DFT results

At the AM05 level, Ca2SrTi2O7 (I4/mmm) shows an electron effective mass of 0.57 m_e. At the PBEsol level, monoclinic Cu2CdSiSTe2Se (#8) (+2.4% shear deformation between [100] and [010]) shows an energy relative to the unstrained cell of 0.637 meV/atom and a shear stress of 0.360 GPa. At the HSEsol level, cubic Sc6Sn2C (#225) shows a computed band gap of 0.0 eV. At the HSE06 level, tetragonal Pt2CuAl (#139) shows an elastic Debye temperature of 328.4 K. According to PBEsol, tetragonal WRh5Al4 (#123) has a density of states within about 0.2 eV of the Fermi level of 0.295 states/eV per atom, a shear modulus (Hill average) of 127.5 GPa, a Young's modulus (Hill average) of 323.8 GPa, an elastic constant C11 of 415.0 GPa, an elastic constant C12 of 125.9 GPa and an elastic constant C13 of 170.0 GPa. According to r2SCAN+D3(BJ), 1T-niobium diselenide (#164) (uniaxial strain ∥ [1-100]: +0.75%) has a density of states within about 0.2 eV of the Fermi level of 0.608 states/eV per atom, a mean Fermi velocity of 4.490 10⁵ m/s, an energy relative to the unstrained cell of 0.331 meV/atom and a uniaxial stress, positive in tension of 0.868 GPa. At the rVV10 level, trigonal Tl2Al2SeTe3 (#156) (remark: without LO-TO splitting) shows a highest zone-center phonon of 328 cm-1. According to rMS-RPBEl, NbW (Pm-3m) has a computed band gap of 0.0 eV. According to r2SCAN, tetragonal strontium aluminum tantalate (Sr2AlTaO6) (#87) has an electron effective mass of 0.85 m_e. At the HSE06 level, Hf2NbAu (P4/mmm) shows a volume of 20 Å³/atom. At the r2SCAN+D3(BJ) level, trigonal Sn3Se4Te2 (#164) shows a volume of 28 Å³/atom. At the HSE06 level, tetragonal Rh2ZnIn (#123) shows a volume of 15 Å³/atom. According to HSE06, A15 vanadium-gallium (#223) (+1.5% (001) biaxial strain) has a density of states within about 0.2 eV of the Fermi level of 0.981 states/eV per atom, an energy relative to the unstrained cell of -4.045 meV/atom and a mean in-plane stress, positive in tension of 0.206 GPa. At the LDA level, orthorhombic NaTlInNbTe4 (#23) (remark: doubtful: it includes the strain energy of another functional's geometry) shows a formation energy of -0.3 eV/atom. According to PET-OMAD-S (machine-learned potential), monoclinic CsI2 (#12) has a volume of 51 Å³/atom. At the r2SCAN level, monoclinic HgSbP (#8) shows a density of states within about 0.2 eV of the Fermi level of 0.076 states/eV per atom.